According to r²SCAN + harmonic transition-state theory, an As DB with one Al, one Ga and one In back bond near the Al<sub>2</sub>O<sub>3</sub>/As-terminated In<sub>0.5</sub>Ga<sub>0.5</sub>As(001) interface (1.1 Å into the In0.5Ga0.5As from interface 1, the upper As-terminated (001) face of In0.5Ga0.5As against Al2O3, total charge 0, reaction: As-H + H′2 → As-H′ + HH′) (remark: one path at one site in one model; an end point may not be fully relaxed; more than one step, with one saddle converged; the path dips below its end; only H's modes are counted; no tunnelling; not checked against measurements) has a hydrogen/deuterium rate ratio of the back reaction at 125 °C of 4.2 and a hydrogen/deuterium rate ratio of the back reaction at 400 °C of 2.7.